Calculated properties

Compound & System & Functional & Remark & Result \\
\hline
one additional N atom incorporated in an amorphous Ta50N32O18 matrix & one supercell, lowest-energy site, Ta at 2.12, 2.16, 2.17, 2.23 and 2.35 Å, without ZPE & DFT (r2SCAN) & not checked against measurements; a most stable site has a host atom moved to another place, and a lower one may have been missed; a learned potential made the glass & solution energy E_sol at the lowest-energy site (per atom, referenced to N2 gas) -2.27 eV \\
one additional O atom incorporated in an amorphous Ti38B25N37 matrix & single cell, lowest-energy site, Ti neighbors at 1.91, 1.94, 2.05 and 2.07 Å, no ZPE & RPBE on rescaled r2SCAN geometries & not checked against measurements; a cell of the glass isn't fully settled; a learned potential made the glass & solution energy per atom at the most stable site relative to triplet O2 gas -3.95 eV \\
one additional O atom incorporated in an amorphous Hf41Si11N48 matrix & energetically most favourable site in one cell, with hafnium neighbours 2.04, 2.04 and 2.22 Å away, ZPVE omitted & DFT (r2SCAN) & not checked against measurements; a learned potential made the glass & solution energy per atom at the most stable site relative to triplet O2 gas -6.16 eV \\
one additional S atom incorporated in an amorphous WSi2 matrix & in one cell, at the most stable site, with nearby atoms W 2.34, W 2.40, W 2.40, Si 2.41 Å away, without zero-point energy & RPBE on rescaled r2SCAN geometries & not checked against measurements; a most stable site has a host atom moved to another place, and a lower one may have been missed; a learned potential made the glass & solution energy per atom at the most stable site relative to triplet S2 gas -0.63 eV \\